* Si2H6 on bare h-La2O3(0001), 0.83 intact molecules per nm²: r2SCAN+rVV10 (remark: at best metastable, as a reacted form is lower in r2SCAN+rVV10) length of the shortest adsorbate-to-surface H-La bond 2.42 Å, length of the shortest adsorbate-to-surface Si-O bond 1.71 Å, largest change in Si–H bond distance upon adsorption 0.129 Å, largest Si-Si bond length change upon adsorption 0.053 Å